We ran HSE06 hybrid DFT on CuCd2GaTe4 (space group I-42m) and found that its theoretical minimum direct band gap is 1.33 eV.
We ran HSE06 hybrid DFT on SrCaO2 (space group R-3m) and found that its theoretical minimum direct band gap is 5.19 eV and its theoretical SOC-corrected band gap is 4.92 eV.